Calculated properties

Formula & Space group & Functional & Shear modulus μ [GPa] & Young's modulus [GPa] \\
\hline
Co$_{3}$Fe$_{2}$Mn & P$\bar{3}$m1 & DFT (r2SCAN) & 127 & 316 \\
MgGa2S4 & P-3m1 & r²SCAN+rVV10 & 25 & 63 \\
B$_{2}$CS & I$\bar{4}$2d & r²SCAN+rVV10 & 226 & 506 \\
ZnErAsO & P4/nmm & r²SCAN+rVV10 & 44 & 114 \\